Computed values

Chevrel LiMo<sub>6</sub>S<sub>8</sub>, structure optimized with r2SCAN; r²SCAN; ballistic conductance per area (across the (0001) plane) 0.255 ×10¹⁵ S/m²; ballistic conductance per area (across the (10-10) plane) 0.213 ×10¹⁵ S/m²; ballistic conductance per area (across the (11-20) plane) 0.212 ×10¹⁵ S/m²; ballistic conductance per area (across the (10-11) plane) 0.223 ×10¹⁵ S/m²
PtPb4 in P4/nbm, r2SCAN structure; r²SCAN; ballistic conductance per area (across the (001) plane) 0.469 ×10¹⁵ S/m²; ballistic conductance per area (across the (100) plane) 0.448 ×10¹⁵ S/m²; ballistic conductance per area (across the (110) plane) 0.453 ×10¹⁵ S/m²; ballistic conductance per area (across the (101) plane) 0.483 ×10¹⁵ S/m²; ballistic conductance per area (across the (111) plane) 0.479 ×10¹⁵ S/m²
beta-LiPb, structure optimized with r2SCAN; HSE06 (remark: the lattice has imaginary phonons at 295 K in one or more functionals); ballistic conductance per area (across the (001) plane) 0.784 ×10¹⁵ S/m²; ballistic conductance per area (across the (110) plane) 0.902 ×10¹⁵ S/m²; ballistic conductance per area (across the (111) plane) 0.987 ×10¹⁵ S/m²
BaSn in Cmcm, r²SCAN geometry, c < a < b setting; r2SCAN + SOC; ballistic conductance per area (across the (001) plane) 0.124 ×10¹⁵ S/m²; ballistic conductance per area (across the (100) plane) 0.0868 ×10¹⁵ S/m²; ballistic conductance per area (across the (010) plane) 0.0420 ×10¹⁵ S/m²; ballistic conductance per area (across the (110) plane) 0.0838 ×10¹⁵ S/m²; ballistic conductance per area (across the (101) plane) 0.111 ×10¹⁵ S/m²; ballistic conductance per area (across the (011) plane) 0.117 ×10¹⁵ S/m²
AgO in P42/mmc, r2SCAN structure; r²SCAN; ballistic conductance per area (across the (001) plane) 0.511 ×10¹⁵ S/m²; ballistic conductance per area (across the (100) plane) 0.345 ×10¹⁵ S/m²; ballistic conductance per area (across the (110) plane) 0.359 ×10¹⁵ S/m²; ballistic conductance per area (across the (101) plane) 0.425 ×10¹⁵ S/m²; ballistic conductance per area (across the (111) plane) 0.406 ×10¹⁵ S/m²
NbNiB in Cmcm, r²SCAN geometry, c < a < b setting; HSE06; ballistic conductance per area (across the (111) plane) 0.419 ×10¹⁵ S/m²
inverse perovskite La<sub>3</sub>InN, structure optimized with r2SCAN; r2SCAN + SOC (remark: without dispersion, so weakly bound layers or chains may lie too far apart); ballistic conductance per area (across the (001) plane) 0.283 ×10¹⁵ S/m²; ballistic conductance per area (across the (110) plane) 0.301 ×10¹⁵ S/m²; ballistic conductance per area (across the (111) plane) 0.311 ×10¹⁵ S/m²
HfCo3B2 in P6/mmm, r2SCAN structure; PBEsol (remark: the lattice has imaginary phonons at 295 K in one or more functionals); ballistic conductance per area (across the (0001) plane) 0.966 ×10¹⁵ S/m²; ballistic conductance per area (across the (10-10) plane) 0.390 ×10¹⁵ S/m²; ballistic conductance per area (across the (11-20) plane) 0.388 ×10¹⁵ S/m²; ballistic conductance per area (across the (10-11) plane) 0.849 ×10¹⁵ S/m²
Li<sub>2</sub>PdAl in F-43m; TASK (remark: not checked against measurements); ballistic conductance per area (across the (001) plane) 0.933 ×10¹⁵ S/m²; ballistic conductance per area (across the (110) plane) 0.883 ×10¹⁵ S/m²; ballistic conductance per area (across the (111) plane) 0.903 ×10¹⁵ S/m²; ballistic conductance per area (mean over all planes) 0.905 ×10¹⁵ S/m²
V2AlC MAX phase in P63/mmc; r²SCAN (remark: not checked against measurements); ballistic conductance per area (across the (0001) plane) 0.331 ×10¹⁵ S/m²; ballistic conductance per area (across the (10-10) plane) 0.759 ×10¹⁵ S/m²; ballistic conductance per area (across the (11-20) plane) 0.758 ×10¹⁵ S/m²; ballistic conductance per area (across the (10-11) plane) 0.750 ×10¹⁵ S/m²; ballistic conductance per area (mean over all planes) 0.647 ×10¹⁵ S/m²
V<sub>2</sub>B<sub>3</sub> in Cmcm, r²SCAN geometry, c < a < b setting; HSE06; ballistic conductance per area (across the (001) plane) 0.832 ×10¹⁵ S/m²; ballistic conductance per area (across the (100) plane) 0.745 ×10¹⁵ S/m²; ballistic conductance per area (across the (010) plane) 0.607 ×10¹⁵ S/m²; ballistic conductance per area (across the (110) plane) 0.741 ×10¹⁵ S/m²; ballistic conductance per area (across the (101) plane) 0.754 ×10¹⁵ S/m²; ballistic conductance per area (across the (011) plane) 0.828 ×10¹⁵ S/m²
La<sub>2</sub>Zn<sub>5</sub>Sn in Cmcm, r2SCAN cell and atomic positions, with b > c > a; r²SCAN; ballistic conductance per area (across the (111) plane) 0.334 ×10¹⁵ S/m²
SrAu<sub>3</sub>Al<sub>2</sub> in Pnma, crystal structure from r²SCAN, cell edges b, c, a in order of increasing length; r2SCAN + SOC; ballistic conductance per area (across the (001) plane) 0.273 ×10¹⁵ S/m²; ballistic conductance per area (across the (100) plane) 0.249 ×10¹⁵ S/m²; ballistic conductance per area (across the (010) plane) 0.285 ×10¹⁵ S/m²; ballistic conductance per area (across the (110) plane) 0.280 ×10¹⁵ S/m²; ballistic conductance per area (across the (101) plane) 0.268 ×10¹⁵ S/m²; ballistic conductance per area (across the (011) plane) 0.290 ×10¹⁵ S/m²
Ba<sub>5</sub>Ga<sub>5</sub>Sn in P-6m2, structure optimized with r2SCAN; HSE06; ballistic conductance per area (across the (0001) plane) 0.160 ×10¹⁵ S/m²; ballistic conductance per area (across the (10-10) plane) 0.189 ×10¹⁵ S/m²; ballistic conductance per area (across the (11-20) plane) 0.201 ×10¹⁵ S/m²; ballistic conductance per area (across the (10-11) plane) 0.199 ×10¹⁵ S/m²
Mg in I4/mmm, r2SCAN structure; PBEsol (remark: in the main functional it relaxed into a higher symmetry; the lattice has imaginary phonons at 295 K in one or more functionals); ballistic conductance per area (across the (001) plane) 0.984 ×10¹⁵ S/m²; ballistic conductance per area (across the (100) plane) 0.983 ×10¹⁵ S/m²; ballistic conductance per area (across the (110) plane) 0.985 ×10¹⁵ S/m²; ballistic conductance per area (across the (101) plane) 0.981 ×10¹⁵ S/m²; ballistic conductance per area (across the (111) plane) 0.984 ×10¹⁵ S/m²
CaAu<sub>2</sub> in Imma, r²SCAN geometry, a < b < c setting; r2SCAN + SOC; ballistic conductance per area (across the (001) plane) 0.473 ×10¹⁵ S/m²; ballistic conductance per area (across the (100) plane) 0.516 ×10¹⁵ S/m²; ballistic conductance per area (across the (010) plane) 0.361 ×10¹⁵ S/m²; ballistic conductance per area (across the (110) plane) 0.508 ×10¹⁵ S/m²; ballistic conductance per area (across the (101) plane) 0.512 ×10¹⁵ S/m²; ballistic conductance per area (across the (011) plane) 0.421 ×10¹⁵ S/m²
Au<sub>2</sub>Al in Pnma, DFT-r2SCAN optimised structure, b<sub>0</sub> < a<sub>0</sub> < c<sub>0</sub>; PBEsol; ballistic conductance per area (across the (111) plane) 0.551 ×10¹⁵ S/m²
orthorhombic OsB2 in Pmmn, r2SCAN structure, axes a < c < b; r2SCAN + SOC; ballistic conductance per area (across the (001) plane) 0.429 ×10¹⁵ S/m²; ballistic conductance per area (across the (100) plane) 0.415 ×10¹⁵ S/m²; ballistic conductance per area (across the (010) plane) 0.508 ×10¹⁵ S/m²; ballistic conductance per area (across the (110) plane) 0.433 ×10¹⁵ S/m²; ballistic conductance per area (across the (101) plane) 0.434 ×10¹⁵ S/m²; ballistic conductance per area (across the (011) plane) 0.483 ×10¹⁵ S/m²
Heusler Pd<sub>2</sub>ScAl, structure optimized with r2SCAN; r2SCAN + SOC (remark: the lattice has imaginary phonons at 295 K in one or more functionals); ballistic conductance per area (across the (001) plane) 0.668 ×10¹⁵ S/m²; ballistic conductance per area (across the (110) plane) 0.771 ×10¹⁵ S/m²; ballistic conductance per area (across the (111) plane) 0.838 ×10¹⁵ S/m²
NaPd<sub>3</sub>Si<sub>2</sub> in Imm2, r²SCAN geometry, c < a < b setting; r²SCAN; ballistic conductance per area (across the (001) plane) 0.252 ×10¹⁵ S/m²; ballistic conductance per area (across the (100) plane) 0.222 ×10¹⁵ S/m²; ballistic conductance per area (across the (010) plane) 0.267 ×10¹⁵ S/m²; ballistic conductance per area (across the (110) plane) 0.255 ×10¹⁵ S/m²; ballistic conductance per area (across the (101) plane) 0.256 ×10¹⁵ S/m²; ballistic conductance per area (across the (011) plane) 0.260 ×10¹⁵ S/m²
Hf<sub>3</sub>Ge<sub>2</sub> in P4/mbm, structure optimized with r2SCAN; HSE06; ballistic conductance per area (across the (001) plane) 0.496 ×10¹⁵ S/m²; ballistic conductance per area (across the (100) plane) 0.423 ×10¹⁵ S/m²; ballistic conductance per area (across the (110) plane) 0.395 ×10¹⁵ S/m²; ballistic conductance per area (across the (101) plane) 0.499 ×10¹⁵ S/m²; ballistic conductance per area (across the (111) plane) 0.486 ×10¹⁵ S/m²
CaAu in Cmcm, r2SCAN structure, axes a < c < b; r²SCAN; ballistic conductance per area (across the (001) plane) 0.636 ×10¹⁵ S/m²; ballistic conductance per area (across the (100) plane) 0.396 ×10¹⁵ S/m²; ballistic conductance per area (across the (010) plane) 0.483 ×10¹⁵ S/m²; ballistic conductance per area (across the (110) plane) 0.416 ×10¹⁵ S/m²; ballistic conductance per area (across the (101) plane) 0.566 ×10¹⁵ S/m²; ballistic conductance per area (across the (011) plane) 0.622 ×10¹⁵ S/m²
Bi<sub>2</sub>Ge<sub>3</sub>Te<sub>6</sub> in R3m, structure optimized with r2SCAN; r2SCAN + SOC (remark: without dispersion, so weakly bound layers or chains may lie too far apart; its Fermi surface is small, so slight doping could change this greatly; it has a gap, or nearly one, in some functional, so may be no metal); ballistic conductance per area (across the (0001) plane) 0.0128 ×10¹⁵ S/m²; ballistic conductance per area (across the (10-10) plane) 0.0219 ×10¹⁵ S/m²; ballistic conductance per area (across the (11-20) plane) 0.0224 ×10¹⁵ S/m²; ballistic conductance per area (across the (10-11) plane) 0.0219 ×10¹⁵ S/m²
LaAlSi<sub>2</sub> in P-3m1, structure optimized with r2SCAN; PBEsol; ballistic conductance per area (across the (0001) plane) 0.134 ×10¹⁵ S/m²; ballistic conductance per area (across the (10-10) plane) 0.382 ×10¹⁵ S/m²; ballistic conductance per area (across the (11-20) plane) 0.391 ×10¹⁵ S/m²; ballistic conductance per area (across the (10-11) plane) 0.361 ×10¹⁵ S/m²